r2SCAN + T-matrix and Boltzmann transport gives interstitial B in 4H-SiC in P63mc (4H polytype, charge +1, no free-carrier scattering, 1e20 defects/cm³, averaged over directions) (remark: this method missed its lab check on dopants that give free carriers; the defect's scattering is probably a little low) a reduction of the lattice thermal conductivity at 300 K of 37 % and an added thermal resistivity at 300 K of 1.4 m K/kW.